Simulation summary

As measured, Li3N (P6/mmm) has a band gap of 2.2 eV (300 K). Within DD-r²SCANH, beta-Li3N (space group P63/mmc) is found to have a calculated band gap of 3.07 eV.
Within DFT (r2SCAN), AlMn3 (space group Fm-3m) is found to have a volume of 14.7 A^3/atom.
Within hybrid DFT (HSE06), O3-TiNaO2 is found to have a volume of 10.9 A^3/atom.
Within r²SCAN+rVV10, Cr2S2IBr (space group Pmm2) is found to have a magnetic moment per atom of 1.00 Bohr magnetons per atom.